First-principles data

crystal  symmetry  case  method  remark  result
bare WC(0001), ending in W  -  recoil ejection of C from the surface, C atom 1.35 Å below the topmost atom, with 6 C-W bonds to the surface, recoil along the outward surface normal, 0.88 nm² cell, 0 K  r2SCAN molecular dynamics  not checked against measurements; r2SCAN probably overstates the slab's magnetism  estimated kinetic energy remaining in the outward motion of C once free of the surface, given a recoil of 12.58 eV 0.45 eV; estimated kinetic energy remaining in the outward motion of C once free of the surface, given a recoil of 14.97 eV 3.22 eV
4H-SiC  -  In_C, hexagonal C position in the 4H lattice, charge q = +1, 2 unpaired e⁻, free-carrier scattering omitted, defects at 1E20/cm3, directional avg.  r2SCAN + T-matrix and Boltzmann transport  this method missed its lab check on dopants that give free carriers; the defect's scattering is probably a little low; leaves out scattering by the defect's spin or reorientation  lattice thermal conductivity κ_L at 200 K 171 W/mK; lattice thermal conductivity κ_L at 400 K 95.8 W/mK; lattice thermal conductivity κ_L at 600 K 71.6 W/mK
dissociative ionization of gaseous GeCl4(NH3) to GeCl4⁺ + NH3 + 2e⁻ by electron impact  -  -  ωB97M-V//ωB97X-D3(BJ)  not checked against measurements  minimum energy thermochemically required for the reaction at 0 K 11.47 eV
a-InGaZnO4 (cooling rate 270 K/ps)  -  Zn atom (neighbours O at 1.87, 1.87, 2.07 and 2.08 Å; H at 1.85 Å; nearest metal Zn at 2.81 Å; 1.85 Å from the defect) at interstitial H (charge 0; as H on metal; nearest metals Zn at 1.7 Å, Zn at 1.9 Å, In at 2.7 Å, Ga at 2.9 Å and Ga at 3.1 Å)  DFT-r2SCAN  a learned potential made the glass; the structure isn't a minimum in HSE06; the isotropic part lacks core polarization; this form is never the stable one in HSE06  a_iso(⁶⁷Zn) -49.1 MHz; principal value of A(⁶⁷Zn) with the smallest magnitude -34.3 MHz; ⁶⁷Zn hyperfine principal value (intermediate in magnitude) -43.5 MHz; principal ⁶⁷Zn hyperfine coupling constant of largest magnitude -69.6 MHz
amorphous In-Ga-Zn oxide (In:Ga:Zn = 1:2:1)  -  O atom (bonded to 1 Ga and 3 Zn; 3.53 Å from the defect) at an O vacancy holding one H (charge -1; as H on metal; the missing O was bonded to 3 Ga; nearest metals Ga at 1.4 Å, Zn at 2.0 Å, Ga at 2.3 Å, Zn at 3.0 Å and Ga at 3.2 Å)  DFT-r2SCAN  such values missed their lab check; a learned potential made the glass; metals trap two of the electrons, and in HSE06 such forms are almost never as stable as charge +1  ¹⁷O quadrupolar coupling constant C_Q -2.18 MHz; electric-field-gradient (EFG) asymmetry η 0.42
(0001) surface of graphite  -  one impact of a neutral 5 eV Ar atom, configuration of maximum force on the projectile, approach at 60° from perpendicular, extrapolated incoming path passing two first-layer C atoms at 1.62 and 0.99 Å, target temperature 0 K  DFT-r2SCAN  not checked against measurements; one trajectory, not a mean  potential energy relative to the slab at rest and the projectile at infinity 0.95 eV
monoclinic HfO2  -  Mo_i, charge +1, spin 1/2, about C1 symmetry, nucleus: O with 3 Hf at 2.03 to 2.12 Å, 2.93 Å from the atom with the most spin  DFT-HSE06  -  integrated p spin density inside the atomic PAW sphere 0.016 electrons
amorphous mixed oxide of indium, gallium and zinc in the atomic proportions 3:1:2  -  In atom (neighbours O at 2.08, 2.08, 2.14, 2.18 and 2.30 Å; H at 2.44 Å; nearest metal In at 3.05 Å; 2.44 Å from the defect) at interstitial H (charge 0; as H on metal; nearest metals Zn at 1.9 Å, In at 2.1 Å, In at 2.4 Å, Zn at 2.8 Å and In at 3.3 Å)  HSE06 on r2SCAN geometries  a learned potential made the glass; the structure isn't a minimum in HSE06; this form is never the stable one in HSE06  s-orbital spin population in the atom's PAW sphere -0.004 electrons; p component of the local spin magnetization in the PAW sphere -0.002 electrons; d spin density integrated over the atom's PAW sphere 0.005 electrons
single adsorbed Cu atom on Cu(111) surface-alloyed with Ir to 25% of the top layer  -  -  r2SCAN+rVV10  the added element's arrangement is assumed  minimum adatom–Cu distance at the TS of the lowest-barrier hop 2.32 Å; height h at the TS of the most favorable hop, above the top atom of the clean surface 1.75 Å; Bader charge at the transition state for the most favourable hop 0.16 e; magnitude of the adatom's Hirshfeld spin moment at the transition state of the lowest-barrier hop 0.00 Bohr magnetons
dissociative ionization of gaseous HCOOH into HOCH + O⁺ + 2 e⁻ by electron impact  -  parent molecule: formic acid  r2SCAN-D4//ωB97X-D3(BJ)  -  minimum energy thermochemically required for the reaction at 0 K 21.46 eV
alpha-quartz SiO2  P3221  B on Si's site next to a vacancy of O, charge +1, C1 symmetry, local vibrational mode: the highest of 4, mainly a stretch of O-B  RPBE at r2SCAN's lattice  its lab check passed, but had no case like this  harmonic vibrational frequency 1344 cm-1
amorphous Ga2O3  -  Ga atom (neighbours O at 1.84, 1.85, 1.86 and 1.88 Å; nearest metal Ga at 3.10 Å; 4.0 Å from the defect) at an O vacancy (charge +1; the missing O was bonded to 3 Ga; nearest metals Ga at 1.7 Å, Ga at 1.9 Å, Ga at 2.0 Å, Ga at 3.1 Å and Ga at 3.4 Å)  DFT-r2SCAN  not checked against measurements; a learned potential made the glass; this method's Ga and In couplings were 30 to 70% too small in two measured radicals; the isotropic part lacks core polarization; this form is never the stable one in HSE06  ⁶⁹Ga isotropic hyperfine coupling constant 127 MHz; gallium-69 principal hyperfine value of least magnitude 124 MHz; ⁶⁹Ga hyperfine principal value (intermediate in magnitude) 124 MHz; ⁶⁹Ga hyperfine principal value (largest in magnitude) 134 MHz
an isolated pair of neutral Se and W atoms  -  lowest electronic state found, spin-unrestricted  scalar-relativistic r2SCAN  -  N_α − N_β at R = 0.8 Å 0.00; N_α − N_β at R = 0.9 Å 0.00; N_α − N_β at R = 1 Å 0.00; N_α − N_β at R = 1.1 Å 0.00; N_α − N_β at R = 1.2 Å 2; N_α − N_β at R = 2.2 Å 4
wurtzite Al0.83Sc0.17N doped with 16.7% In on the cation sites  -  σ = 0, Al32Sc8In8N48 SQS (one configuration), lowest path found for P reversal of 48 f.u., no constraint on the path  DFT-PBEsol  not checked against measurements  transition-state energy for polarization switching, relative to the initial polar state 80.0 meV per formula unit
wurtzite-phase AlN  -  film orientation (0001), biaxial strain ε = -3%  DFT-PBEsol  the same calculation in r2SCAN+rVV10 missed its lab check  high-frequency relative permittivity ε_∞ perpendicular to c 4.47; ε_∞ parallel to c 4.77
gaseous SiH2I⁺  -  cation of: iodosilyl radical  ωB97M-V//ωB97X-D3(BJ)  -  ground state multiplicity M 1